Q: What does PBEsol on HSE06 geometries give for gold on the silicon site (Au_Si) in 4H-SiC in P6_3mc, no. 186 (4H polytype, charge -1, spin 1, on the hexagonal site of Si, about Cs symmetry, nucleus: Si with 4 C at 1.82 to 1.89 Å, 3.16 Å from the atom with the most spin) (remark: the ground state is unsure)?
A: The site spin magnetisation (Voronoi-cell integration) is 0.005 electrons.

Q: What does r2SCAN on HSE06 geometries give for titanium on the hafnium site next to zirconium on the hafnium site (Ti_Hf–Zr_Hf) in orthorhombic HfO2 in Pca2_1, no. 29 (charge +1, spin 1/2, about C1 symmetry, nucleus: Hf with 7 O at 2.02 to 2.22 Å, 3.16 Å from the atom with the most spin) (remark: a lower, rearranged state exists; the electron may be partly the host's own)?
A: The site spin magnetisation (Voronoi-cell integration) is -0.004 electrons.

Q: What does DD-PBE0 on HSE06 geometries give for oxygen on the phosphorus site next to silicon on the gallium site (O_P–Si_Ga) in GaP (charge +1, spin 1/2, about Cs symmetry, nucleus: P with 4 Ga at 2.33 to 2.37 Å, 2.33 Å from the atom with the most spin, mean of 2 alike) (remark: this charge is never the stable one)?
A: The site spin magnetisation (Voronoi-cell integration) is 0.039 electrons.

Task: estimate the PBEsol on HSE06 geometries result for carbon on the arsenic site next to a vacancy on the arsenic sublattice (C_As–V_As) in GaAs (charge -1, spin 1/2, about C1 symmetry, nucleus: Ga with 4 As at 2.45 to 2.46 Å, 4.14 Å from the atom with the most spin) (remark: this charge is never the stable one).
Answer: site spin magnetisation (Voronoi-cell integration) 0.027 electrons

Q: What does DD-PBE0 on HSE06 geometries give for substitutional platinum next to substitutional tellurium (Pt_Si–Te_Si) in Si (charge +1, spin 1/2, about Cs symmetry, nucleus: Si with 4 Si at 2.35 to 2.37 Å, 5.97 Å from the atom with the most spin, mean of 2 alike)?
A: The site spin magnetisation (Voronoi-cell integration) is 0.022 electrons.

Q: What does r2SCAN on HSE06 geometries give for vanadium on the hafnium site in zircon-type HfSiO4 (charge -1, spin 1, about Cs symmetry, nucleus: O with 1 Si at 1.62 Å, 1 V at 2.10 Å and 1 Hf at 2.22 Å, 2.1 Å from the atom with the most spin, mean of 2 alike)?
A: The site spin magnetisation (Voronoi-cell integration) is 0.010 electrons.

Task: estimate the PBEsol on HSE06 geometries result for fluorine on the oxygen site next to zirconium on the lanthanum site (F_O–Zr_La) in hexagonal La2O3 in P-3m1, no. 164 (charge -1, spin 1/2, on the O site with 6 La at a mean 2.73 Å, about C1 symmetry, nucleus: La with 7 O at 2.40 to 3.01 Å, 3.74 Å from the atom with the most spin) (remark: the cell is far too small for this state).
Answer: site spin magnetisation (Voronoi-cell integration) 0.100 electrons

Task: estimate the DD-PBE0 on HSE06 geometries result for zinc on the tin site next to a vacancy on the oxygen sublattice (Zn_Sn–V_O) in rutile SnO2 in P4_2/mnm, no. 136 (charge +1, spin 1/2, about Cs symmetry, nucleus: Sn with 6 O at 2.06 to 2.08 Å, 4.82 Å from the atom with the most spin, mean of 2 alike).
Answer: site spin magnetisation (Voronoi-cell integration) 0.000 electrons

Q: What does r2SCAN on HSE06 geometries give for Ge on Al's site next to Y on Al's site in α-Al2O3 in R-3c (charge 0, spin 1/2, about C3 symmetry, nucleus: Y with 6 O at 2.07 to 2.27 Å, part of the defect, 2.98 Å from the atom with the most spin) (remark: this charge is never the stable one)?
A: The site spin magnetisation (Voronoi-cell integration) is -0.001 electrons.

Task: estimate the DFT-HSE06 result for Al on Hf's site next to Sc on Hf's site in HfZrO4 in Pc (polar orthorhombic phase, Hf and Zr in alternate (001) planes, charge -1, spin 1/2, about C1 symmetry, nucleus: Hf with 7 O at 2.05 to 2.25 Å, 3.65 Å from the atom with the most spin) (remark: this charge is never the stable one).
Answer: site spin magnetisation (Voronoi-cell integration) -0.001 electrons and integrated d spin density inside the atomic PAW sphere -0.001 electrons

Q: What does r2SCAN on HSE06 geometries give for Cr on Ge's site in diamond-cubic Ge in Fd-3m (at the measured lattice, charge 0, spin 1, about Td symmetry, nucleus: Ge with 3 Ge at 2.45 Å and 1 Cr at 2.48 Å, 2.48 Å from the atom with the most spin, mean of 4 alike) (remark: may be spin-contaminated)?
A: The site spin magnetisation (Voronoi-cell integration) is -0.145 electrons.

Q: What does DD-PBE0 on HSE06 geometries give for In on Ga's site next to Mn on Ga's site in wurtzite GaN in P63mc (charge +1, spin 3/2, about C1 symmetry, nucleus: Mn with 4 N at 1.86 to 1.93 Å, part of the defect and with the most spin)?
A: The site spin magnetisation (Voronoi-cell integration) is 2.981 electrons.

Q: What does PBEsol on HSE06 geometries give for aluminum on the silicon site next to boron on the silicon site (Al_Si–B_Si) in beta-Si3N4 (charge -1, spin 1/2, about Cs symmetry, nucleus: Si with 4 N at 1.73 to 1.76 Å, 3.22 Å from the atom with the most spin, mean of 2 alike)?
A: The site spin magnetisation (Voronoi-cell integration) is 0.002 electrons.

Task: estimate the DD-PBE0 on HSE06 geometries result for hafnium on the zirconium site next to an oxygen self-interstitial (Hf_Zr–O_i) in m-ZrO2 (charge +1, spin 1/2, about C1 symmetry, nucleus: Hf with 8 O at 2.04 to 2.81 Å, part of the defect, 2.81 Å from the atom with the most spin) (remark: this charge is never the stable one).
Answer: site spin magnetisation (Voronoi-cell integration) -0.002 electrons